We ran PBEsol on r2SCAN+rVV10 geometries on N impurity replacing O at the 180° DW on (010) in the polar o-phase (Pca2_1) of Hf0.5Zr0.5O2 (with the tetragonal pattern kept and the polar layers in register, cations ordered in planes that alternate along c, at -2% biaxial strain across the polar axis, charge -1, defect at (0.25, 0.75, 0.25) of the non-polar parent's cell, 3-fold O site, one defect per 53 Å² of wall) (remark: not checked against measurements; uncorrected for its images' field, which can attract the wall) and found that its absolute energy difference between the two domains is 0.053 eV.
When Mg impurity replacing Hf at the 180° DW on (100) in the polar o-phase (Pca2_1) of Hf0.5Zr0.5O2 (with the tetragonal pattern reversed and the polar layers in register, cations ordered in planes that alternate along c, charge -2, defect at (0, 0, 0) of the non-polar parent's cell, one defect per 51 Å² of wall) is calculated with r2SCAN on r2SCAN+rVV10 geometries (remark: not checked against measurements; uncorrected for its images' field, which can attract the wall), the absolute energy difference between the two domains is 0.011 eV.
We ran LDA on r2SCAN+rVV10 geometries on a vacancy of O at the 180° domain wall on (010) in polar orthorhombic (Pca21) HfO2 (with the tetragonal pattern kept and the polar layers in register, at -2% biaxial strain across the polar axis, charge +2, defect at (0.25, 0.75, 0.25) of the non-polar parent's cell, 3-fold O site, one defect per 52 Å² of wall) (remark: not checked against measurements; the two domains differ here, though by symmetry they shouldn't; the periodic cell distorts the wall's potential step; uncorrected for its images' field, which can attract the wall) and found that its absolute energy difference between the two domains is 0.090 eV.
We ran r2SCAN on r2SCAN+rVV10 geometries on La impurity replacing Hf at the 180° DW on (010) in the polar o-phase (Pca2_1) of Hf0.5Zr0.5O2 (with the tetragonal pattern kept and the polar layers in register, cations ordered in planes that alternate along c, at -2% biaxial strain across the polar axis, charge -1, defect at (0, 0, 0) of the non-polar parent's cell, one defect per 53 Å² of wall) (remark: not checked against measurements; uncorrected for its images' field, which can attract the wall) and found that its absolute energy difference between the two domains is 0.024 eV.